DFT results

gallium nitride GaN, pair made of gallium-site indium and a vacant nitrogen site (In(Ga)–Va(N)), in its lowest form at each charge
functional: hybrid DFT (HSE06)
remark: a charge isn't stable at this strain; not checked against measurements
CTL (+1/0) referenced to the valence band edge, +2% in-plane biaxial strain on (001): 3.089 eV

hafnium zirconium oxide HfZrO4 (space group No. 7), pair made of zirconium-site aluminum and hafnium-site tantalum (Al(Zr)–Ta(Hf)), an ordered alloy, in its lowest form at each charge
functional: hybrid DFT (HSE06)
remark: the supercell may bias an open shell's anisotropy; its two charges lie on unlike sites or axes; a charge isn't stable at this strain; not checked against measurements
CTL (0/-1) referenced to the valence band edge, +2% in-plane biaxial strain on (001): 5.039 eV